First-principles data

| Compound | Space group | Theory | Result |
|---|---|---|---|
| Nb-V-Ru compound Nb$_3$VRu$_4$ | P4/mmm | r2SCAN | electron occupation of the 4d subshell per niobium atom 4.1; DOS-weighted average of E − E$_F$ over occupied Nb 4d states -2.88 eV; electron occupation of the 3d subshell per vanadium atom 3.7; DOS-weighted average of E − E$_F$ over occupied V 3d states -2.92 eV; electron occupation of the 4d subshell per ruthenium atom 7.3; DOS-weighted average of E − E$_F$ over occupied Ru 4d states -3.09 eV |
| Ga(NO2)(NO3)4 | I-4 | r2SCAN+rVV10 | energy separation between the two highest valence bands 0.01 eV |
| Er$_4$Ni$_{13}$C$_4$ (erbium nickel carbide) | Cmmm | r2SCAN | average QTAIM atomic volume of Er 14.4 Å3; average QTAIM atomic volume of Ni 12.8 Å3; average QTAIM atomic volume of C 9.3 Å3 |
| Mg-Ag compound Mg$_3$Ag$_4$ | I4/mmm | r2SCAN | electron occupation of the 4d subshell per silver atom 9.9; DOS-weighted average of E − E$_F$ over occupied Ag 4d states -5.25 eV |
| C$_8$H$_6$BrNO$_3$ | P-1 | r2SCAN+rVV10 | C–H nearest-neighbor distance 1.08 Å; C–O nearest-neighbor distance 1.21 Å; O–N nearest-neighbor distance 1.22 Å; C–C nearest-neighbor distance 1.38 Å; C–Br nearest-neighbor distance 1.93 Å |
| Ti$_2$Zn$_5$Si (titanium zinc silicide) | Pbam | r2SCAN | Bader partial charge averaged over Ti sites 1.25 e; Bader partial charge averaged over Zn sites -0.30 e; Bader partial charge averaged over Si sites -0.99 e |
| Sr-Ag-Au compound Sr$_8$Ag$_2$Au | C2/m | r2SCAN | V$_{zz}$ at the Ag nucleus -3.82 ×10²¹ V/m²; η$_Q$(Ag) 0.21 |
| Sc$_3$Mn$_7$B$_2$ (scandium manganese boride) | R-3m | r2SCAN | N(E$_F$) 0.61 per eV per atom |